Crystal; Case; Theory; Shortest O–Rh bond length between adsorbate and surface [Å]; Longest carbon-carbon bond length in the adsorbate [Å]; d_C–O of the adsorbed species [Å]
CH3CH(CH3)OH on the hfac-covered Rh(111) surface (1.3 hfac nm⁻²); 1.57 nm² cell, hfac: hexafluoroacetylacetonate; rev-vdW-DF2; 2.17; 1.52; 1.47